Computed values

| Crystal | Symmetry | System | Theory | Result |
|---|---|---|---|---|
| double perovskite MgLa2ZrO6(010) surface | - | 11.5 Å film | r2SCAN | surface energy per unit area 1.3 J m-2 |
| Ge6 Mo2 W1(010) surface | Immm | 16.4 Å film | r2SCAN+SOC | N(E) within ~0.2 eV of EF 0.415 states/eV per atom |
| Al3PAs2 | Cmc21 | (010) surface, 10.3 Å film | TASK | EA 3.2 eV |
| As2 In6 N3 P1 | P3m1 | Zn_In (site 1 of 6), 1 in 18 | r2SCAN+D4 | N(E) within ~0.4 eV of EF 0.137 states/eV per atom |